1. SnSi11 (R3, rhombohedral): optB88-vdW calculated VBM–CBM gap 0.43 eV
2. VWO5 (Pmm2): r2SCAN calculated VBM–CBM gap 0.00 eV